orthorhombic GaIr<sub>3</sub>Sc<sub>2</sub> (Cmmm), (1 0 0) surface / r2SCAN / work function 4.40 eV
WCo2Be (Fm-3m), (111) surface / r2SCAN / work function 5.00 eV
orthorhombic ZnZrSb<sub>2</sub> (Pmmn), (0 0 1) surface / r2SCAN / work function 4.88 eV
ScFe4Co3 (P4/mmm), (111) surface / r2SCAN / work function 4.09 eV